Simulation summary

a Ge dangling bond (backed by two Si and one Ge) with added H near the interface of SiO2 on relaxed Si0.75Ge0.25(001) (d$_{int}$ = 0.9 Å (in Si$_{0.75}$Ge$_{0.25}$, from interface #1)) was studied in HSE06 hybrid DFT (remark: one site in one model; a lower structure may be missing; this method missed its lab check), where its binding energy (positive if bound) relative to interstitial H 8.6 Å into the Si0.75Ge0.25 (Fermi level at the VBM of Si0.75Ge0.25) equals 2.02 eV, its binding energy (positive if bound) relative to interstitial H 8.6 Å into the Si0.75Ge0.25 (Fermi level at mid-gap of Si0.75Ge0.25) equals 2.50 eV and its binding energy (positive if bound) relative to interstitial H 8.6 Å into the Si0.75Ge0.25 (Fermi level at the CBM of Si0.75Ge0.25) equals 1.53 eV.